Task: estimate the optB88-vdW//rev-vdW-DF2 result for IrF6* dissociation to IrF5* + F* on H/Ir(211) with 5.5 H atoms/nm² (slab area 1.09 × 10⁻¹⁴ cm² per cell) (remark: the same calculation in rev-vdW-DF2 missed its lab check on clean surfaces' barriers).
Answer: forward activation barrier from the adsorbed reactant 0.33 eV and transition-state energy relative to the gas-phase reactant -1.94 eV

Q: What does optB88-vdW//rev-vdW-DF2 give for the reaction Ni(tmeda)Cl2* → Ni(CH3N(CH3)CH2CHN(CH3)CH3)Cl2* + H* on Al/Ni-terminated NiAl(110) precovered with 7.3 CH3 per nm² (1.64 nm² cell, tmeda: tetramethylethylenediamine) (remark: the same calculation in rev-vdW-DF2 missed its lab check on clean surfaces' barriers)?
A: The forward activation barrier from the adsorbed reactant is 2.93 eV, the transition-state energy relative to the gas-phase reactant is 1.64 eV and the transition-state destabilization relative to the clean surface, both energies referenced to the gas (positive = less stable) is 1.12 eV.

Task: estimate the RPBE//rev-vdW-DF2 result for the reaction MoO2(acac)2* → MoO2(CH3C(O)CHC(CH2)O)(acac)* + H* on Mo(321) precovered with 16.2 B per nm² (1.67 nm² cell, acac: acetylacetonate).
Answer: forward activation barrier from the adsorbed reactant 1.04 eV and transition-state energy relative to the gas-phase reactant -0.24 eV

Q: What does r²SCAN+rVV10//rev-vdW-DF2 give for the reaction Al(N(CH3)2)2* → Al(N(CH3)2)* + N(CH3)2* on Al/Cu-terminated η2-CuAl(001) (axes b < c < a) (remark: the same calculation in rev-vdW-DF2 missed its lab check; the barrier may be too low, as DFT didn't follow the whole path)?
A: The forward activation barrier from the adsorbed reactant is 1.43 eV.

Task: estimate the r²SCAN+rVV10//rev-vdW-DF2 result for the elementary step Rh(hfac)(CO)2* → Rh(hfac)(CO)* + CO* on Si-precovered Rh(211) (4.5 Si/nm²) (1.78 nm² cell, hfac: hexafluoroacetylacetonate) (remark: the same calculation in rev-vdW-DF2 missed its lab check on clean surfaces' barriers; DFT didn't follow the whole path; the slab's lower magnetic state isn't used).
Answer: forward activation barrier from the adsorbed reactant 0.29 eV and transition-state energy relative to the gas-phase reactant -4.05 eV

Q: What does rev-vdW-DF2 give for the loss of one H atom from adsorbed SiH3CH2CHCH2 to the Co/Si-terminated CoSi2(110) surface, leaving SiH2CH2CHCH2* and H* (remark: this method missed its lab check; it probably has a faster way to split; the saddle is mainly another motion than the bond's breaking)?
A: The forward activation barrier from the adsorbed reactant is 0.51 eV and the transition-state energy relative to the gas-phase reactant is -0.85 eV.

Q: What does optB88-vdW//rev-vdW-DF2 give for the reaction AlHCl2* → AlCl2* + H* on Al/Cu-terminated θ-CuAl2(101) (remark: the same calculation in rev-vdW-DF2 missed its lab check)?
A: The forward activation barrier from the adsorbed reactant is 0.16 eV and the transition-state energy relative to the gas-phase reactant is -1.27 eV.

Task: estimate the RPBE//rev-vdW-DF2 result for the step CH3CH(CH3)OH* → CH3CH(CH2)OH* + H* on TMM-precovered Ru(0001) (2.9 TMM/nm²) (1.02 nm² cell, tmm: trimethylenemethane) (remark: the reactant is unbound in this method, so this means little).
Answer: forward activation barrier from the adsorbed reactant 2.75 eV

Q: What does r²SCAN+rVV10//rev-vdW-DF2 give for the MoSi2(110) surface step COH(a) → CO(a) + H(a) (tetragonal phase, Mo/Si-terminated) (remark: the same calculation in rev-vdW-DF2 missed its lab check)?
A: The forward activation barrier from the adsorbed reactant is 1.06 eV.

Q: What does RPBE//rev-vdW-DF2 give for the reaction Ni(tmeda)Cl2* → Ni(CH3N(CH2)CH2CH2N(CH3)CH3)Cl2* + H* on Ni/Si-terminated NiSi(111) precovered with 7.8 Ni per nm² (1.54 nm² cell, tmeda: tetramethylethylenediamine) (remark: an adsorbed state may be short-lived; it may split as it lands; may be bound too weakly, as this method favours another spin)?
A: The forward activation barrier from the adsorbed reactant is 1.25 eV.

Task: estimate the r²SCAN+rVV10//rev-vdW-DF2 result for the reaction RuCp2* → Ru(Cp)* + (Cp)* on Al-terminated RuAl(100) precovered with 16.1 H per nm² (slab area 1.61 × 10⁻¹⁴ cm² per cell) (remark: the same calculation in rev-vdW-DF2 missed its lab check on clean surfaces' barriers; the saddle is mainly another motion than the bond's breaking).
Answer: forward activation barrier from the adsorbed reactant 1.64 eV

Task: estimate the r²SCAN+rVV10//rev-vdW-DF2 result for the reaction Sc(N(CH3)2)3* → Sc(N(CH3)2)2* + N(CH3)2* on Al/Sc-terminated Al3Sc(111) precovered with 10.3 H per nm² (slab area 2.03 × 10⁻¹⁴ cm² per cell) (remark: the same calculation in rev-vdW-DF2 missed its lab check on clean surfaces' barriers; the surface itself rearranges).
Answer: forward activation barrier from the adsorbed reactant 0.99 eV

Task: estimate the rev-vdW-DF2 result for the reaction Ni(CH3CH(CH2)CH3)Cl* → Ni(CH3C(CH2)CH3)Cl* + H* on Al-terminated Ni2Al3(10-11) (remark: this method missed its lab check; the barrier may be too low, as DFT didn't follow the whole path).
Answer: forward activation barrier from the adsorbed reactant 0.30 eV

Task: estimate the optB88-vdW//rev-vdW-DF2 result for the SiH2I2* → SiHI2* + H* step on Si-terminated TaSi2(10-12) at a CH3 precoverage of 7.9 nm⁻² (slab area 1.53 × 10⁻¹⁴ cm² per cell) (remark: the same calculation in rev-vdW-DF2 missed its lab check on clean surfaces' barriers; the surface itself rearranges; an adsorbed state may be short-lived; it may split as it lands; the layer has a lower arrangement that the search missed; the saddle is mainly another motion than the bond's breaking).
Answer: forward activation barrier from the adsorbed reactant 0.71 eV

Q: What does RPBE//rev-vdW-DF2 give for the dissociation of adsorbed CHC to adsorbed C2 and H on Sc/Si-terminated ScSi(010) (unit cell with c < a < b)?
A: The forward activation barrier from the adsorbed reactant is 0.98 eV.

Task: estimate the r²SCAN+rVV10//rev-vdW-DF2 result for the reaction SiClF* → SiF* + Cl* on Si-terminated ZrSi2(021) (axes c < a < b) (remark: the same calculation in rev-vdW-DF2 missed its lab check; the barrier may be too low, as DFT didn't follow the whole path; the saddle is mainly another motion than the bond's breaking).
Answer: forward activation barrier from the adsorbed reactant 0.37 eV